DFT results

crystal	case	method	remark	result
gaseous AlMe3(OH2)	name: aquatrimethylaluminium	B2GP-PLYP-D3(BJ)//ωB97X-D3(BJ)	not checked against measurements	vertical ionization energy 9.10 eV; IP_ad 7.98 eV
gaseous ZnPh2	name: diphenylzinc	PBE0-D3(BJ)//ωB97X-D3(BJ)	not checked against measurements	vertical ionization energy 8.55 eV; IP_ad 8.39 eV
gaseous Cd(OH)2	name: dihydroxocadmium	r2SCAN-D4//ωB97X-D3(BJ)	not checked against measurements	vertical ionization energy 10.03 eV; IP_ad 9.95 eV; VEA 0.25 eV; adiabatic electron affinity 0.76 eV; vertical electron detachment energy of the anion 1.59 eV
gaseous AsFCl2	name: dichlorofluoroarsine	PBE0-D3(BJ)//ωB97X-D3(BJ)	-	vertical ionization energy 11.09 eV
gaseous SeI	name: selenium monoiodide	r2SCAN-D4//ωB97X-D3(BJ)	not checked against measurements	vertical ionization energy 8.69 eV; IP_ad 8.68 eV; adiabatic electron affinity 2.35 eV
gaseous Al(NH2)3	name: triamidoaluminium	r2SCAN-D4//ωB97X-D3(BJ)	this method's mean absolute error is over its lab check's limit	vertical ionization energy 8.52 eV
gaseous Ti(OiPr)3	name: triisopropoxotitanium	B2GP-PLYP-D3(BJ)//ωB97X-D3(BJ)	not checked against measurements	vertical ionization energy 6.36 eV; IP_ad 6.08 eV; adiabatic electron affinity 0.01 eV; vertical electron detachment energy of the anion 0.16 eV
gaseous SeCl(SH)	name: chloro(sulfanyl)selenium	ωB97M-V//ωB97X-D3(BJ)	not checked against measurements	vertical ionization energy 9.32 eV; IP_ad 8.94 eV; VEA 0.38 eV; adiabatic electron affinity 1.81 eV; vertical electron detachment energy of the anion 3.45 eV